Calculated properties

When Al at an interstitial site (Al_i) in tetragonal Pt2Si is calculated with r²SCAN, the E_bind (single Al interstitial) is -0.55 eV, the insertion voltage for a single Al atom is -0.18 V, the lattice volume expansion due to a single aluminum interstitial is 11.6 Å³ and the change in total magnetic moment of the cell on adding one Al atom is 0.00 μ_B.
We ran r²SCAN on Al at an interstitial site (Al_i) in hexagonal NiCu15 (space group P-6m2, #187) (remark: with one Cu atom pushed out of its site, with the framework broken) and found that its E_bind (single Al interstitial) is -2.31 eV.